Computed values

Formula, Space group, Theory, Result
hexagonal Sn₃Pd₂RhLa₃, "P-62m, #189", r2SCAN meta-GGA, states at Fermi level with spin-orbit coupling 0.34 per eV per atom
rhombohedral Ir₃Ni, "R-3m, #166", r2SCAN meta-GGA, "electrons per atom (filled shells, Ni 3d) 8.7; band centre from the Fermi level (filled shells, Ni 3d) -2.08 eV; electrons per atom (filled shells, Ir 5d) 7.9; band centre from the Fermi level (filled shells, Ir 5d) -3.91 eV"
SrAg2HfF8, Pmmm, r2SCAN meta-GGA, bulk over shear modulus 3.15; longitudinal sound speed 4.17 km/s; transverse sound speed 1.97 km/s; mean sound speed 2.21 km/s; Debye temperature 270 K; minimum lattice thermal conductivity 0.76 W/(m K)
CaScZn4, F-43m, r2SCAN meta-GGA, reflectance (450 nm) 31 %; reflectance (550 nm) 70 %; reflectance (633 nm) 78 %; reflectance (650 nm) 77 %
monoclinic C₁₀H₁₂IN₃O₆S, "P2₁/m, #11", HSE06 hybrid DFT, theoretical band gap 3.04 eV
orthorhombic CoVSc, "Imma, #74", r2SCAN meta-GGA, nearest neighbours (V–Co) 2.47 Å; nearest neighbours (Sc–Co) 2.80 Å
orthorhombic ZnTaZr₂, "Pmmm, #47", r2SCAN meta-GGA, states at the Fermi level 0.85 per eV per atom
Li2PbNiO4, Imma, r2SCAN+U, mean Bader basin volume (Li) 3.2 Å³; mean Bader basin volume (Pb) 13.1 Å³; mean Bader basin volume (Ni) 8.9 Å³; mean Bader basin volume (O) 13.7 Å³